DFT results

Task: estimate the r2SCAN+rVV10 result for a Pca2_1 ZrO$_{2}$ (111) slab in vacuum (5 cation layers) (P$_{s}$ along c, 1 × (F⁻ on the + face, H⁺ on the − face) adsorbed per cell of area 46 Å²) (remark: not checked against measurements).
Answer: mean bond distance to the cations for 2-coordinate OH on the negatively polarised face 2.22 Å and average Bader charge of OH coordinated to 2 cations on the negatively polarized surface -0.72 e